formula; symmetry; case; functional; remark; result
S substituting for Mo at the coincidence interface of tetragonal MoSi2(110) with Ti(0001); -; substituting on the most compressed Mo site, one solute atom per 0.71 nm², matched at 4:9 surface cells, rotated by 0.1°, Ti strained by 2.8% and 2.5%; r2SCAN; "not checked against measurements; an idealized interface, with no sites tried inside the Ti"; segregation energy from a substitutional site in bulk MoSi2 (negative if bound) -0.94 eV
reaction Al(hfac)(CH3)2* → Al(CH3)2* + hfac* on Rh(111); -; hfac: hexafluoroacetylacetonate; r²SCAN+rVV10//rev-vdW-DF2; "the same calculation in rev-vdW-DF2 missed its lab check; a bond is so stretched that an adsorbate may be little more than its pieces; DFT didn't follow the whole path; the slab's lower magnetic state isn't used"; activation barrier from the adsorbed reactant 1.17 eV
Cl adsorbed on clean Pt(110), coverage 2.3 nm⁻²; -; simulation cell with a 0.87 nm² cross-section parallel to the surface; r²SCAN+rVV10; "from a provisional projection; its electronic state is in doubt; r2SCAN+rVV10's magnetism here may be an artefact"; "mean ICOHP of the intact back bonds to Pt before the modification (surface Pt bonded to 1 Cl of the added atoms) -1.25 eV; mean ICOHP of the intact back bonds to Pt after the modification (surface Pt bonded to 1 Cl of the added atoms) -1.15 eV"
bixbyite indium(III) oxide; Ia-3; point defect Ni_In, charge 0, spin 1/2, on the In site with 6 O at a mean 2.18 Å, about Ci symmetry, nucleus: Ni with 6 O at 1.96 to 2.18 Å, part of the defect and with the most spin; HSE06; not checked against measurements; "quadrupole coupling eQVzz/h of ⁶¹Ni -33.9 MHz; field-gradient asymmetry η 0.03"
silicon; -; (H_i–Sn_Si) defect complex, net magnetization 0 μB (q = +1), 1 μB (q = 0), metastable geometry for q = 0; DD-r²SCAN; "one charge is never the lowest (negative U); from an extrapolated curve; such barriers missed their lab check, and real ones can be far lower"; classical capture barrier from the configuration-coordinate curves (electron capture at charge +1) 0.10 eV
T-phase (P42/nmc) Hf0.5Zr0.5O2 (110) film with 8 layers of metal ions and vacuum on both sides; -; indexed on a 3.6 × 3.6 × 5.2 Å cell, Hf and Zr in alternate planes, in-plane lattice relaxed, with areas as cut, bare; r²SCAN+rVV10; not checked against measurements; "surface energy (mean of both faces) 1.99 J/m2; energy relative to the bulk monoclinic (P21/c) phase 502.7 meV per cation; energy of the crystal that it was cut from relative to the bulk monoclinic (P21/c) phase 94.9 meV per cation; magnitude of the difference between its faces' vacuum levels 0.01 eV"
near-interfacial nitrogen vacancy in the Al2O3/Al0.25Ga0.75N(0001) system; -; 6.1 Å deep in Al0.25Ga0.75N from interface 2, the N-polar (000-1) face of Al0.25Ga0.75N in contact with Al2O3, coordinated by 1 Al and 3 Ga; HSE06; one site in one model; "net spin moment (charge state 0) 1 μB; shortest distance across the vacancy, Ga-Ga (charge state 0) 2.87 Å; largest Hirshfeld spin of one atom, on Ga (charge state 0) 0.24 μB"
single aluminum adatom at an A-type step, with its square microfacet, on Cu(111); -; -; transition-state theory on PBEsol with r²SCAN+rVV10's prefactor; "the same calculation in r2SCAN+rVV10 missed its lab check on barriers; the prefactor is assumed, and may be tenfold off; only a scale, as the barrier is under 3 kT"; rate per path of descending the step by exchange (400 °C) 1.8e+11 s⁻¹
vacancy of S beside a vacancy of S in free-standing monolayer PdS2 (pentagonal); -; -; dielectric-dependent range-separated hybrid r²SCAN; such values missed their lab check; "transition level above valence band (+1/0) 0.62 eV; transition level below conduction band (+1/0) 2.14 eV; transition level relative to the vacuum level (+1/0) -5.91 eV; transition level above valence band (0/-1) 2.03 eV; transition level below conduction band (0/-1) 0.73 eV; transition level relative to the vacuum level (0/-1) -4.50 eV"
GaAs (F-43m) with S on 3.12% of the As sites (6.9×10²⁰ cm⁻³); -; periodic array of neutral dopants, at the undoped r2SCAN lattice, no spin-orbit coupling; LAK on r²SCAN geometries; "the same calculation in HSE06 missed its lab check; the sampled k-points may miss some valleys"; "rise of the absorption edge (undoped host with as many electrons in jellium) 0.636 eV; optical effective mass (undoped host with as many electrons in jellium) 0.211 m_e; unscreened plasma energy (undoped host with as many electrons in jellium) 2.12 eV"
Cl-terminated Si(001)-(2×1); -; "reaction GeH4(g) + Cl* → H* + GeH3Cl(g) (exchange with a surface group; the two bonds swap partners) at a surface Ge atom next to Ge, cell cross-section 2.36 nm² parallel to the surface"; r²SCAN+rVV10; -; length of the new H-Ge bond in the product 1.53 Å
ZnO:Be (16.7 cat%), layered hexagonal structure with the layers fixed flat; -; relaxed lattice parameters and positions (zero stress), one Zn40Be8O48 SQS, no configurational averaging; HSE06 on r²SCAN+rVV10 geometries; not checked against measurements; energy relative to the wurtzite phase 177.3 meV per formula unit